{"formula": "surface reaction SiH2I2* → SiH2I* + I* on silicon-terminated TaSi2(10-12) precovered with 7.9 CH3/nm²", "case": "1.53 nm² cell", "xc": "harmonic transition-state theory on r2SCAN+rVV10//rev-vdW-DF2", "remark": "the same calculation in rev-vdW-DF2 missed its lab check on clean surfaces' barriers; the surface itself rearranges; an adsorbed state may be short-lived; the layer rearranges into a higher form than its reference, and a lower one may exist; the layer has a lower arrangement that the search missed; a lower path, on which other bonds change too, may exist; the barrier may be too low, as DFT didn't follow the whole path", "log10(k_rev/s⁻¹) at 300 °C, per site at unit coverages": -11.6}
{"formula": "surface decomposition of HCN* to CN* + H* on the Al termination of Ni2Al3(10-11)", "xc": "rev-vdW-DF2", "remark": "not checked against measurements", "reaction energy at infinite separation of the adsorbed species [eV]": 0.49}